We ran DFT-LDA on ZrTaZn (space group Imma) and found that its cell volume per atom is 17.7 Å3/atom.